Calculations on CoRu3 (space group P-3m1) (double counting: fixed, bands: r2scan, kelvin: 600) with r2SCAN+DMFT at 600 K with a fixed double counting, paramagnetic yield a paramagnetic DMFT band gap of 0.0 eV and a maximum persistent local magnetic moment along one axis in the paramagnetic state (DMFT) of 0.80 Bohr magnetons.
Calculations on MgN4Nb2 (space group Cm) with DFT (r2SCAN) yield a mean atomic volume of 12.4 Å³/atom.
With r2SCAN+U, we obtain for Cu3NiO6 (space group C2/m) an E_form of -0.69 eV per atom.
With DFT (r2SCAN), we obtain for NbO3Sc (space group Pmmn) a magnetic moment per atom of 0.00 μB/atom.
With PBEsol+DMFT at 600 K with no U on the anions and a fixed double counting, we obtain for Fe2PTc (space group I-4) (double counting: fixed, bands: pbesol, kelvin: 600) a percentage of magnetic-ion-derived states at the poorer edge of the DMFT gap Eg, reported as 0 if Eg is zero or set by a wide band of 0.00 %.
With r2SCAN+rVV10, we obtain for La2O5Sn2 (space group Cmme) a mean atomic volume of 20.2 Å³/atom.
With DFT (r2SCAN), we obtain for Li4Na2Te9Ti4 (space group P3m1) an E_form of -0.97 eV per atom.
Calculations on CuMnP2Zn (space group P1) with r2SCAN+rVV10 yield a density ρ of 5.69 g/cm3, a formation energy with respect to competing phases of 98 meV per atom, a cohesive energy Ec of 3.53 eV per atom and a DOS at EF of 0.27 per eV per atom.
With r2SCAN+rVV10, we obtain for TiCu4As2P2 (space group P-3m1) a calculated bandgap of 0.00 eV.
With DFT (r2SCAN), we obtain for Ag2LiO4V (space group P42/mcm) an E_form of -1.65 eV per atom.
With DFT (r2SCAN), we obtain for BeC2CaO6 (space group C2/c) a mean atomic volume of 10.2 Å³/atom.
With DFT (r2SCAN), we obtain for TeTm (space group I41md) a modulus of rigidity (G) of 41.6 GPa and a modulus of elasticity in tension of 104 GPa.
Calculations on the (111) facet of Fe3Ge5Ni24 (space group Pm-3m) with DFT (r2SCAN) yield a specific surface energy of 1.91 J/m².
With r2SCAN+rVV10, we obtain for Au2Ni2Se5 (space group P21/c) (remark: the magnetic order is undecided) a magnetic moment per atom of 0.04 μB/atom.
Calculations on O6SbSn2 (space group P-1) with r2SCAN+rVV10 yield a magnetic moment per atom of 0.00 μB/atom.
With hybrid DFT (HSE06), we obtain for monoclinic As2Se3 (space group P21/c) a calculated min. direct gap of 2.32 eV. In experiments on As2Se3 (phase not stated), the smallest direct gap is 2.2 eV (single crystal, optical absorption and photoconduction).